DFT results

Crystal; Symmetry; Theory; Result
Ca4Mg3Ir2; C2/m; DFT (r2SCAN); C46 -4.1 GPa
CaRu2O6; Pnma; DFT (r2SCAN); "C11 274 GPa; C12 47.8 GPa; C13 127 GPa; C22 372 GPa; C23 68.7 GPa; C33 231 GPa"
Eu2Cd2As3; C2/m; r2SCAN+rVV10; "C44 41.9 GPa; C55 35.0 GPa; C66 28.9 GPa; C15 -6.9 GPa; C25 3.7 GPa; C35 -6.7 GPa"
Sr2GaSnP; P2_1/m; r2SCAN+rVV10; "C44 26.6 GPa; C55 18.0 GPa; C66 23.0 GPa; C15 8.0 GPa; C25 -1.2 GPa; C35 3.7 GPa"
Sr2SnSbAs; P2_1/m; r2SCAN+rVV10; "C44 20.1 GPa; C55 13.9 GPa; C66 9.9 GPa; C15 2.6 GPa; C25 -0.2 GPa; C35 0.1 GPa"
Y2Ni2Al; C2/c; DFT (r2SCAN); C46 1.0 GPa
Ba4ScRu3O12; R-3m; DFT (r2SCAN); "C11 205 GPa; C12 85.8 GPa; C13 76.0 GPa; C33 236 GPa; C44 30.0 GPa; C14 -1.7 GPa"
Ta3Mo2Pd; P4/mmm; DFT (r2SCAN); "C11 381 GPa; C12 175 GPa; C13 144 GPa; C33 369 GPa; C44 52.0 GPa; C66 56.5 GPa"
Ti3Ru2Rh; P4/mmm; DFT (r2SCAN); "C11 364 GPa; C12 161 GPa; C13 142 GPa; C33 386 GPa; C44 83.0 GPa; C66 84.0 GPa"
lithium lanthanum tetraphosphate; C2/c; DFT (r2SCAN); C46 3.7 GPa
ZrTa4; I4/m; DFT (r2SCAN); "C11 232 GPa; C12 129 GPa; C13 136 GPa; C33 241 GPa; C44 53.5 GPa; C66 50.9 GPa"
BaAu2SnBi; I-4m2; r2SCAN+rVV10; "C11 88.1 GPa; C12 49.3 GPa; C13 61.4 GPa; C33 79.1 GPa; C44 15.1 GPa; C66 28.0 GPa"
CoV3(PO4)4; P1; r2SCAN+U; "C24 -0.9 GPa; C25 0.8 GPa; C26 0.7 GPa; C34 2.1 GPa; C35 -4.5 GPa; C36 1.7 GPa"
KAlP2O7; P2_1/c; DFT (r2SCAN); "C11 112 GPa; C12 37.8 GPa; C13 28.3 GPa; C22 154 GPa; C23 36.6 GPa; C33 166 GPa"
SrCu2GaAl2; Cmcm; DFT (r2SCAN); "C44 67.2 GPa; C55 63.7 GPa; C66 53.1 GPa"
Y10FeCd3; P6_3/mmc; DFT (r2SCAN); "C11 80.7 GPa; C12 33.4 GPa; C13 33.2 GPa; C33 93.3 GPa; C44 27.8 GPa"
honeycomb sodium iridate; -; DFT (r2SCAN); "C44 49.9 GPa; C55 50.0 GPa; C66 60.0 GPa; C15 -12.0 GPa; C25 15.9 GPa; C35 1.9 GPa"
Na2Si2S5; Cmcm; DFT (r2SCAN); "C44 5.4 GPa; C55 2.9 GPa; C66 5.4 GPa"
Ba2SnSbAs; P2_1/m; r2SCAN+rVV10; "C11 37.5 GPa; C12 17.9 GPa; C13 25.8 GPa; C22 56.1 GPa; C23 27.6 GPa; C33 48.6 GPa"
C7H8N4; P2_12_12; r2SCAN+rVV10; "C44 1.6 GPa; C55 1.3 GPa; C66 7.6 GPa"
WMoS4; P-3m1; r2SCAN+rVV10; "C11 244 GPa; C12 60.1 GPa; C13 10.2 GPa; C33 49.3 GPa; C44 15.6 GPa; C14 0.0 GPa"
Mn3Ir; Cmcm; DFT (r2SCAN); "C44 53.5 GPa; C55 69.1 GPa; C66 78.9 GPa"
Zr3AgGa3; C2/m; DFT (r2SCAN); "C44 89.2 GPa; C55 69.3 GPa; C66 80.4 GPa; C15 4.8 GPa; C25 -1.4 GPa; C35 -0.5 GPa"
Sr2V3O9; P2_1/c; r2SCAN+U; C46 1.5 GPa